Calculated properties

rubidium chromium fluoride (RbCr2F6) in I-4m2, #119 | r2SCAN+U | formation energy from the elements -2.94 eV/atom
SrCa2TeO6 in P21 | r²SCAN | formation energy from the elements -2.61 eV/atom
intermetallic Y2PtSn in Pmn21, #31 | r²SCAN | formation energy from the elements -1.09 eV/atom
Hf2Re2SiH5 in P4/nmm, #129 | r²SCAN | formation energy from the elements -0.29 eV/atom
NaAu3Tl2As2 in R3m, no spin | r2SCAN+rVV10 | formation energy from the elements -0.16 eV/atom
Pd3O2(P2O7) in C2/m, #12 | r²SCAN | formation energy from the elements -1.30 eV/atom
Li2BeGeS4 in I-4, #82 | r²SCAN | formation energy from the elements -1.09 eV/atom
intermetallic Sc3Pt2Sn3 in P63/mcm, #193 | r²SCAN | formation energy from the elements -0.60 eV/atom
MgS2O6 in R-3, #148 | r²SCAN | formation energy from the elements -1.77 eV/atom
potassium chromium selenide (KCrSe) in P4/nmm, #129 | r2SCAN+rVV10 | formation energy from the elements -0.74 eV/atom
thallium fluoride (TlF) in P63/mmc, #194 | r2SCAN+rVV10 | formation energy from the elements -1.75 eV/atom; vs measured: TlF (Pbcm): formation enthalpy = -324.6 kJ/mol (298 K)
Sc2Zr3Ge3B in P63/mcm, #193 | r²SCAN | formation energy from the elements -0.90 eV/atom
thorium aluminum hydride (Th2AlH4) in I4/mcm, #140 | r²SCAN | formation energy from the elements -0.51 eV/atom
strontium gallium arsenide (Sr3Ga2As4) in C2/c, #15 | r2SCAN+rVV10 | formation energy from the elements -1.06 eV/atom
Ac2NiHfO6 in P21/c | r²SCAN | formation energy from the elements -3.25 eV/atom
strontium nickel ruthenium oxide (SrNiRuO6) in P312, #149 | r2SCAN+U | formation energy from the elements -1.48 eV/atom